DFT results

BaLaSr2Zn [Cmcm] was studied in r²SCAN, where its mean distance from La to its 13 nearest neighbours equals 3.932 Å.